gas-phase dissociative ionization e⁻ + AuMe(CO) → Au(CO) + CH3⁺ + 2 e⁻ by ωB97M-V//ωB97X-D3(BJ) (remark: not checked against measurements) => thermochemical reaction threshold ΔE(0 K) 13.23 eV
IGZO in P2/m, No. 10, Hf atom occupying an In lattice site ($\mathrm{Hf_{In}}$), ordered cation distribution, stable (not metastable) configuration for each charge state by HSE06 (remark: not checked against measurements) => formation energy relative to the unstrained crystal at -1.5% hydrostatic volume strain, charge +1, Fermi energy at the valence band edge 7 meV, formation energy relative to the unstrained crystal at +1.5% hydrostatic volume strain, charge +1, Fermi energy at the valence band edge -8 meV, ΔE$_{form}$ (-2% biaxial strain, (001) plane, q = +1, E$_{F}$ at VBM) -109 meV, ΔE$_{form}$ (+2% biaxial strain, (001) plane, q = +1, E$_{F}$ at VBM) 106 meV, ΔE$_{f}$ (q = +1, E$_{F}$ = E$_{VBM}$) at -1% strain under uniaxial stress along [100] -2 meV, ΔE$_{f}$ (q = +1, E$_{F}$ = E$_{VBM}$) at +1% strain under uniaxial stress along [100] 1 meV
one C adatom on a bare (001)-oriented surface of the tetragonal W$_{2}$N polymorph with the β-Mo$_{2}$N crystal structure by rev-vdW-DF2 (remark: the surface is metastable, as it has a lower form) => nearest W neighbor distance in the transition-state geometry of the most favorable hop 1.94 Å, saddle-point height over the outermost atom of the clean surface, lowest-energy hopping path 0.94 Å, Bader partial charge at the lowest-barrier hop's transition state -1.05 e, magnitude of the adatom's Hirshfeld spin moment at the transition state of the lowest-barrier hop 0.00 Bohr magnetons
BN in F-43m, Ta on B's site by r²SCAN with HSE06 band edges (remark: such peaks were too low in GaN) => emission peak energy for radiative electron capture in charge state +2 2.62 eV
surface step CH$_{2}$C(C)CC(CH)CH$_{2}$* + O* → CH$_{2}$C(C)CC(CH)CH* + OH* on the (10-15) face of ruthenium by rev-vdW-DF2 (remark: this method missed its lab check) => energy barrier measured from the isolated adsorbed reactants 1.78 eV
a-MoO$_{3}$ with 4.1 OH/nm² (Mo native oxide model), reaction [C4H9S]* + MoCl5 → Cl* + [C4H9S]MoCl4 at a full inhibitor layer of butanethiol (bound by BuSH + OH* → C4H9S* + H2O; 4.1 per nm²), less one molecule per cell,, surface cell area 1.46 nm², p = 10 Pa by transition-state theory on HSE06-D3(BJ)//r²SCAN+rVV10 (remark: not checked against measurements; a structure isn't fully relaxed; one patch of a glass that a learned potential made; other bonds change too; with estimated vibrations) => base-10 logarithm of the per-site net rate in s⁻¹ at 250 °C, assuming no competing reactions 0.2, base-10 logarithm of the per-site net rate in s⁻¹ at 400 °C, assuming no competing reactions 0.9, base-10 logarithm of the per-site net rate in s⁻¹ at 550 °C, assuming no competing reactions 0.7
H interstitial near the amorphous HfO$_{2}$/amorphous Al$_{2}$O$_{3}$ interface, on the a-Al$_{2}$O$_{3}$ side, 1.9 Å from interface 2, bonds: 1 O at charge +1, 2 Hf at charge -1, Fermi level at the valence band maximum of a-HfO$_{2}$, chemical potential from H$_{2}$ molecules by HISS (remark: one site in one model; its depth differs with its charge; not checked against measurements) => formation energy, charge state -1 4.71 eV
wurtzite GaN with Si on 18.8% of the cation sites and compensating vacancies on 6.25% of the cation sites, stress-free, one quasi-random Ga36Si9N48 cell by LDA (remark: the same calculation in r2SCAN+rVV10 missed its lab check) => high-frequency dielectric constant perpendicular to the c axis 5.33, ion-clamped dielectric constant parallel to c 5.48
gas-phase reaction SnMe3(Me-amd) → SnMe3 + Me-amd, Me-amd: N,N'-dimethylacetamidinato by a collision-limit estimate on ωB97M-V//PBE0-D3(BJ) (remark: not checked against measurements) => upper limit of log10 k∞ (k∞ in s⁻¹) at 200 °C -14.0, upper limit of log10 k∞ (k∞ in s⁻¹) at 300 °C -8.1, upper limit of log10 k∞ (k∞ in s⁻¹) at 400 °C -4.0
interstitial oxygen in amorphous indium gallium zinc oxide (In:Ga:Zn = 4:2:3), mean of the values at the individual sites by HSE06 (remark: a learned potential made the glass; not checked against measurements, and a related check on crystals missed; the RPA puts such levels lower in energy) => (0/2-) charge transition level below the CBM 0.75 eV
wurtzite Al0.75Sc0.25N with B on 8.33% of the cation sites, stress-free, one quasi-random Al32Sc12B4N48 cell by r2SCAN => ε$_{11}$^S (static, ⊥ c) 9.72, clamped static relative permittivity along the c axis 12.16
WSi2 in I4/mmm, free-standing 0.23 nm thick (110) film, 1 atomic layer by r2SCAN (remark: magnetic here, unlike the bulk, perhaps spuriously) => N(E$_{F}$) 0.651 states/(eV atom)
gaseous MoHCl4, name: tetrachlorohydridomolybdenum by ωB97M-V//ωB97X-D3(BJ) => energy of the optimised, rearranged cation relative to the vertically ionised molecule -0.96 eV, anion relaxation energy (E$_{relaxed}$ − E$_{neutral}$ geometry) -0.67 eV
Ru(CO)$_{2}$⁻ formation through loss of neutral C$_{2}$H$_{4}$ in DEA to gaseous Ru(C$_{2}$H$_{4}$)(CO)$_{2}$ by ωB97M-V//ωB97X-D3(BJ) (remark: not checked against measurements) => thermochemical reaction threshold ΔE(0 K) 0.32 eV
extra Al atom in fluorosilicate glass (SiOF) with 7% F, net charge +1, Fermi energy at midgap, cell average over ground-state sites by r²SCAN+rVV10 on r²SCAN geometries (remark: not checked against measurements; the glass is a bond-switching model) => solution energy relative to bulk Al 1.20 eV, E$_{sol}$ (ref. free Al atom) -2.53 eV
BH$_{2}$OC(CH$_{3}$)(CHC(CH$_{3}$)(O))* → acac* + BH$_{2}$* on Ni(111), acac: acetylacetonate by optB88-vdW//rev-vdW-DF2 (remark: the same calculation in rev-vdW-DF2 missed its lab check) => activation energy from the adsorbed reactant 0.78 eV, transition-state energy relative to the gas-phase reactant -0.53 eV
gas-phase reaction TiCp2Cl2 + SiH4 → TiCp2HCl + SiH3Cl by ωB97M-V//PBE0-D3(BJ) (remark: not checked against measurements) => one-step barrier height in enthalpy at 298 K with respect to the free reactants 116.9 kJ mol⁻¹, one-step free-energy barrier at T = 298 K and p = 1 bar, measured from the isolated reactants 159 kJ mol⁻¹, one-step free-energy barrier at T = 500 K and p = 1 bar, measured from the isolated reactants 188 kJ mol⁻¹, one-step free-energy barrier at T = 700 K and p = 1 bar, measured from the isolated reactants 218 kJ mol⁻¹
(10-13)[1-210] symmetrical tilt boundary in hexagonal close-packed osmium by r2SCAN => minimum Os-Os distance 2.57 Å
3-layer MoSe$_{2}$ slab with the stacking sequence AbA-BaB-AbA, stacking order: bottom → top, anions: uppercase by LDA (remark: not checked against measurements) => VBM energy with the top-side vacuum level set to zero -5.239 eV, E$_{CBM}$ w.r.t. the vacuum above the top surface -4.326 eV
gaseous SiCl3(OH), name: trichloro(hydroxy)silane by ωB97M-V//ωB97X-D3(BJ) => ΔE for cation relaxation from the neutral equilibrium structure -0.59 eV
the reaction C2H4* → CH2CH* + H* on Rh(211) by r²SCAN+rVV10//rev-vdW-DF2 (remark: not checked against measurements; the slab's lower magnetic state isn't used) => reaction energy with each species adsorbed separately -0.04 eV
Si(100)-(2×1), with one H on each dimer atom, O atom (in C8H11O2Si; bonded to C and Si; one of 2 alike) of the adsorbed product of the step Si-H* + SiPh(OMe)3 → Si-SiPh(OMe)2* + MeOH, coverage 0.85 per nm² by r²SCAN ΔSCF on r²SCAN+rVV10 geometries (remark: its lab check passed, but had no case like this; the product may have lower forms) => O 1s binding energy (referenced to the vacuum level of the adsorbate-free surface, calibrated to one measured line) 536.77 eV
amorphous Si2N2O with 1.7 NH2, 3.4 OH and 3.4 NH per nm², surface O atom (bonded to 2 Si; 2.8 Å below the surface's top heavy atom; one of 5 alike) by PBEsol ΔSCF on r²SCAN+rVV10 geometries (remark: its lab check passed, but had no case like this; one small patch, and a learned potential made the glass; the surface is metastable, as it has a lower form) => O 1s XPS binding energy on the vacuum scale with single-line experimental calibration 536.64 eV, O 1s core-level shift with respect to the substrate line 0.30 eV
hydroxylated α-cristobalite SiO$_{2}$(101) with 4.9 single silanols per nm², etch step (*O)3Si(OH) + HCl(g) → (*O)2SiCl(OH) + *OH (HCl breaking the Si-O back bond), cell area 1.63 nm² by r²SCAN+rVV10 => ZPE correction to E$_{a}$ (from the adsorbed state) 0.08 eV, difference in zero-point vibrational energy between the transition state and the separated reactants 0.15 eV, ZPE correction to the adsorption energy before reaction 0.06 eV, ZPVE correction to ΔE$_{rxn}$ (product relative to separated reactants) 0.15 eV